Simulation summary

crystal  case  theory  remark  segregation energy at the most stable site, relative to a substitutional site in bulk Mo (negative = favorable segregation) [eV]
chlorine at the Σ13 (510)[001] symmetric tilt boundary of body-centered cubic Mo  A = 0.76 nm² per solute  PBEsol  the same calculation in r2SCAN missed its lab check  -2.24